* zinc-blende GaAs [F-43m], Sn on As's site, charge -1, atom: As with 4 Ga at 2.43 to 2.46 Å, 4.1 Å from the defect: PBEsol ΔSCF on r2SCAN geometries (remark: such values missed their lab check; one k-point can split like atoms by about 0.3 eV) As 3d core-level binding energy shift from the defect-free crystal -0.26 eV